DFT results

When the (11-20) surface of Li3CuCl4 (R3m) (5.7 Å film) is calculated with HISS, the theoretical band gap is 5.23 eV.
We ran HSE06 on a (100)-oriented surface of ordered CdSn0.5Ge0.5As2 (I-42m, No. 121) (11.8 Å slab) and found that its theoretical band gap is 0.83 eV.